{"formula": "C2H4 adsorbed on bare Cu(100)", "case": "coverage 0.99 per nm², intact", "xc": "r2SCAN+rVV10", "shortest bond from adsorbate C to surface Cu [Å]": 2.18, "largest change in C-C bond length on adsorption [Å]": 0.044, "largest change in C-H bond length on adsorption [Å]": 0.003}